Computed values

Task: estimate the RPBE on rescaled r2SCAN geometries result for the Si-F pair (Si on Al's site and F off-centre on a vacant Al site) in Al (Fm-3m) (108-site supercell, 3.23 Å apart, on lattice sites 2.82 Å apart, sharing 1 host neighbour, F beside 3 Al) (remark: the same calculation in r2SCAN missed its lab check on indium's pairs in Cu and Ag; takes r2SCAN's k-mesh correction, which is too large for this functional; may include binding to the vacancy beside F).
Answer: binding energy Eb (positive values indicate an attractive interaction) 0.075 eV

Q: What does CCSD(T)//ωB97X-D3(BJ) give for the gas-phase ion-pair formation e⁻ + Ti(OMe)2 → Ti(OMe)⁺ + OCH3⁻ + e⁻ (remark: not checked against measurements)?
A: The 0 K thermochemical limit for the reaction is 9.73 eV.

Task: estimate the PBEsol result for polar orthorhombic HfO2 whose cation sites are 3.12% Al and 3.12% Gd, with 1.56% of the O sites vacant to compensate (stress-free, one quasi-random Hf30AlGdO63 cell, uniform polarization reversal with the polar and spacer layers swapping roles) (remark: not checked against measurements).
Answer: end-point energy difference of the switching path (final minus initial) at fixed dopant arrangement 21.1 meV per formula unit and spontaneous polarization Ps (half the switched charge along c) 47.9 μC/cm²

Q: What does optB88-vdW//r2SCAN+rVV10 give for the reaction O-H* + Hf(NMe2)4 → O-Hf(NMe2)3* + HNMe2 (Hf(NMe2)4 = tetrakis(dimethylamido)hafnium) at a full inhibitor layer of acetylacetone (enol) (bound by Hacac + OH* → C5H7O2* + H2O; 2.0 per nm²), less one molecule per cell, on amorphous TiO2 with 4.1 OH per nm² (1.46 nm² cell) (remark: not checked against measurements; one patch of a glass that a learned potential made)?
A: The saddle-point energy relative to the isolated reactants is -1.40 eV, the activation energy Ea referenced to the adsorbed state is 0.50 eV, the change in transition-state energy due to the inhibitor (inhibited − uninhibited, most favorable site on each) is 0.77 eV, the energy change of reaction from isolated reactants to adsorbed products is -2.59 eV and the ΔEr for non-interacting reactants going to non-interacting products is -2.56 eV.

Task: estimate the r2SCAN+rVV10 result for an antiparallel bilayer of ZrSe2 with its upper layer shifted 1/6 of the cell's long diagonal from AbC CbA stacking (under a vertical pressure of 2 GPa, sites lettered from the bottom, anions in capitals, AbC AcB is at 1/3) (remark: not checked against measurements).
Answer: relative stacking energy (enthalpy) with AbC AcB set to zero 82.85 meV per unit cell, spacing of the atomic planes bounding the van der Waals gap 3.182 Å and electrostatic potential offset between vacuum plateaus (top minus bottom) 21.6 mV

Task: estimate the r²SCAN result for an O atom (bonded to 1 In and 2 Ga; 3.23 Å from the defect) at an O vacancy (charge +2; the missing O was bonded to 3 In; nearest metals In at 1.9 Å, In at 2.3 Å, In at 2.3 Å, Ga at 3.0 Å and Ga at 3.5 Å) in non-crystalline InGaZnO4 formed by cooling at 3 kelvin per picosecond (remark: not checked against measurements; a learned potential made the glass; without the cell's charged background, about 0.2 eV higher per unit of positive charge; with the core hole its sign may differ).
Answer: initial-state ΔBE(O 1s) vs. the O mean in the defect-free film -0.23 eV and ΔEB(O 1s, initial state) with respect to the same site in the defect-free cell 0.34 eV

Q: What does r2SCAN ΔSCF on r2SCAN+rVV10 geometries give for a Ru atom (in C9H10O3Ru; bonded to 4 C and O, and to 2 Ru of the surface) of reacted tricarbonyl(2,3-dimethylbutadiene)ruthenium (split into C8H10O2Ru (on Ru) and CO (on Ru)) on Ru(0001) (clean surface) (coverage 0.99 per nm²) (remark: not checked against measurements; other products may be lower; less sure for a transition metal in a compound)?
A: The core-level Ru 3d5/2 binding-energy shift (relative to Ru bonded to 7 C in gaseous Ru(dmbd)(CO)3, after adding the adsorbate-free surface's work function) is -2.10 eV, the initial-state part of the Ru 3d5/2 shift (relative to Ru bonded to 7 C in gaseous Ru(dmbd)(CO)3, after adding the adsorbate-free surface's work function) is 0.37 eV and the final-state (screening) part of the Ru 3d5/2 shift (relative to Ru bonded to 7 C in gaseous Ru(dmbd)(CO)3, after adding the adsorbate-free surface's work function) is -2.47 eV.

Q: What does r2SCAN+rVV10 give for AlN(0001), with three F for every four top Al atoms (1.33 nm² cell) (remark: one edge is a state of the slab's back; the polar slab has an unscreened field)?
A: The valence band maximum of the slab relative to vacuum is -8.65 eV and the lowest unoccupied state of the slab, referenced to the vacuum level is -5.05 eV.

Task: estimate the LAK on r2SCAN geometries result for an O vacancy (charge +1; the missing O was bonded to 3 Ga; nearest metals Ga at 1.8 Å, Ga at 1.9 Å, Ga at 2.5 Å, Zn at 3.1 Å and Ga at 3.4 Å) in amorphous gallium zinc oxide with an atomic Ga:Zn ratio of 5:1 (remark: not checked against measurements; a learned potential made the glass; this form is never the stable one in HSE06).
Answer: standard deviation of the full EPR spectrum due to In, Ga and H hyperfine splittings 80.8 mT, residual In, Ga and H hyperfine-induced ESR width without the dominant nucleus (SD of the full spectrum about its centre) 20.8 mT and spin participation number divided by the number of atoms in the cell (N ≈ 170) 0.038

Q: What does rev-vdW-DF2 give for the W(CH3)F5* + H* → WF5* + CH4* step on the (110) surface of W (remark: this method puts whole depositions too far uphill)?
A: The surface reaction energy ΔE, each adsorbate in its own cell is -0.72 eV.

Task: estimate the r²SCAN result for a threefold-coordinated Si atom with one dangling bond and three C neighbours, near the interface between SiO2 and the polar (0001) and (000-1) faces of 4H-SiC (model no. 3) (0.6 Å into the 4H-SiC from interface 1, the Si face, (0001), of 4H-SiC against SiO2, total charge +1, reaction: Si-H → bare Si + H in a nearby bond) (remark: one path at one site in one model; the bonds that change differ from those named; only H's modes are counted; the same calculation in HSE06 missed its lab check).
Answer: ZPE correction to the forward barrier (H) -0.082 eV, zero-point correction to the forward migration or reaction barrier for ²H -0.058 eV, change in reverse barrier height due to zero-point energy, H case -0.139 eV, zero-point energy correction to the reverse barrier for deuterium -0.098 eV, zero-point vibrational energy (ZPVE) correction to the energy of reaction, with H 0.057 eV and zero-point energy correction to the reaction energy, with deuterium 0.040 eV

Q: What does r2SCAN+rVV10 give for one Mg atom on free-standing pristine monolayer h-BN (remark: this method missed its lab check)?
A: The E_ads at the most favorable site, referenced to the isolated atom, positive for binding is 0.14 eV, the transition-state energy for penetration relative to the free atom is 6.44 eV, the most favourable site energy per Mg atom relative to bulk Mg is 1.67 eV and the ΔETS for passing through the sheet (ref. bulk Mg) is 8.25 eV.

Task: estimate the r2SCAN+rVV10 result for Cu(acac)2 on a hydroxylated α-Al2O3(0001) slab with 15.3 nm⁻² bridging OH (coverage 0.73 per nm², intact).
Answer: shortest Cu_ads–O_surf bond distance 2.42 Å, shortest donor-H-to-acceptor distance in O-H···O hydrogen bonds from the surface 1.87 Å and largest Cu-O bond length change upon adsorption 0.027 Å

Task: estimate the harmonic transition-state theory on rev-vdW-DF2 result for the reaction Mo((CH3)3CN)2(N(CH3)2)2(NH)* → Mo((CH3)3CN)2(N(CH3)2)(NH)* + N(CH3)2* on Mo/N-terminated β-Mo2N(001) (remark: this method missed its lab check on barriers; the program warned about an electronic state).
Answer: log10 of the backward rate constant in site⁻¹ s⁻¹ at 300 °C and unit coverages -5.5

Task: estimate the LAK on r2SCAN geometries result for an In atom (bonded to 6 O; to 5 O without the defect; 3.79 Å from the defect) at interstitial H (charge -1; as a hydroxyl; nearest metals In at 2.3 Å, In at 2.6 Å, In at 2.7 Å, In at 2.8 Å and In at 3.0 Å) in amorphous In2O3 (remark: such values missed their lab check, which had only other elements; a learned potential made the glass; it may ionize in a larger cell; metals trap two of the electrons, and in HSE06 such forms are almost never as stable as charge +1; includes a lasting rearrangement of the glass).
Answer: C_Q(¹¹⁵In) 219 MHz

Task: estimate the r2SCAN+rVV10 result for an isolated slab with 5 metal-atom layers built from bulk P21/c Hf0.5Zr0.5O2 in the (-111) orientation (Hf and Zr in alternate planes, with 3 NH3 taken up on each face per 44 Å² cell) (remark: not checked against measurements; sensitive to the arrangement of H; the k-mesh can miss a band edge).
Answer: ionization energy of the surface with the higher vacuum level 4.47 eV, ionization potential (IP) at the face with the lower vacuum level 4.45 eV, χ (face with higher E_vac) 0.74 eV, electron affinity (E_vac − EC), lower-E_vac surface 0.72 eV and calculated band gap Eg (counting any surface states) 3.73 eV